crystal	space group	theory	formation energy from the elements [eV atom⁻¹]
VPd	P4/mmm	DFT (LDA)	-0.23
V$_3$C$_2$N	Immm	DFT-r2SCAN	-0.79
Ba3Sc2S6	I4/mmm	DFT-PBEsol	-2.10
Ba$_2$RhVO$_6$	Fm$\bar{3}$m	DFT-r2SCAN	-2.51